First-principles data

According to r2SCAN shifted to the HSE06 gap, Lu2Ba2O5 [P4/mmm, tetragonal] has an onset of direct absorption at 1 per μm of 4.05 eV, a theoretical onset above band gap of 0.62 eV, an onset of direct absorption at 10 per μm of 4.99 eV, a direct absorption at 589 nm of 0.00 per μm and an efficiency of an ideal solar cell 0.5 μm thick by direct absorption of 0.1 %. At the r2SCAN meta-GGA level, CuMo3Ti4 [Pmmm, orthorhombic] shows an electrons per atom (filled shells, Ti 3d) of 2.9, a band centre from the Fermi level (filled shells, Ti 3d) of -1.53 eV, an electrons per atom (filled shells, Mo 4d) of 5.5, a band centre from the Fermi level (filled shells, Mo 4d) of -1.73 eV, an electrons per atom (filled shells, Cu 3d) of 9.6 and a band centre from the Fermi level (filled shells, Cu 3d) of -3.48 eV. At the r2SCAN meta-GGA level, La4AcN5 [Immm] shows a mean Bader basin volume (La) of 20.2 Å³, a mean Bader basin volume (Ac) of 22.9 Å³ and a mean Bader basin volume (N) of 17.6 Å³. According to r2SCAN meta-GGA, PtPd2Ca3 [P4/mmm, tetragonal] has a mean Bader basin volume (Ca) of 13.1 Å³, a mean Bader basin volume (Pd) of 29.1 Å³ and a mean Bader basin volume (Pt) of 30.0 Å³. At the r2SCAN+rVV10 level, PmNaFr2Cl6 [Fm-3m, cubic] shows an electron effective mass of 1.80 electron masses. According to r2SCAN+U, MnRaP2O7 [P-1, triclinic] has a mean spins with what they induce (Mn) of 5 μB. At the r2SCAN meta-GGA level, Sc9S2 [Cmc21, orthorhombic] shows a formation energy of -0.7 eV per atom. According to r2SCAN meta-GGA, ZrNbSi [P4/nmm] has an elastic constant (C11) of 198 GPa, an elastic constant (C12) of 191 GPa, an elastic constant (C13) of 76.9 GPa, an elastic constant (C33) of 338 GPa, an elastic constant (C44) of 94.3 GPa and an elastic constant (C66) of 145 GPa. According to r2SCAN meta-GGA, In2Pt9Sb [P4/mmm, tetragonal] has a mean Bader basin volume (Pt) of 17.2 Å³, a mean Bader basin volume (In) of 12.8 Å³ and a mean Bader basin volume (Sb) of 14.8 Å³. At the r2SCAN meta-GGA level, InTaS2 [P63/mmc] shows a volume of 21 Å³ per atom. According to r2SCAN+rVV10, TaLi2NaSe4 [P-42m, tetragonal] has a mean Bader basin volume (Na) of 11.3 Å³, a mean Bader basin volume (Li) of 3.9 Å³, a mean Bader basin volume (Ta) of 16.3 Å³ and a mean Bader basin volume (Se) of 47.5 Å³. According to r2SCAN meta-GGA, IrLuSi [Pnma, orthorhombic] has a states at the Fermi level per eV per atom of its element (Lu 5d) of 0.33, a states at the Fermi level per eV per atom of its element (Lu 4f) of 0.003, a states at the Fermi level per eV per atom of its element (Ir 5d) of 0.25 and a states at the Fermi level per eV per atom of its element (Si 3p) of 0.17. According to r2SCAN+rVV10, GaLaSb2 [P6/mmm, hexagonal] has a formation energy of -0.8 eV per atom. At the r2SCAN+rVV10 level, Ag5Br8 [C2/m, monoclinic] shows a largest spin moment within a sphere of 0.22 μB. At the r2SCAN meta-GGA level, SrGeN2 [I-42d] shows a mean Bader basin volume (Sr) of 16.7 Å³, a mean Bader basin volume (Ge) of 9.3 Å³ and a mean Bader basin volume (N) of 15.6 Å³. According to r2SCAN+U, ScNiBi2O6 [Pc, monoclinic] has an elastic constant (C46) of -2.3 GPa.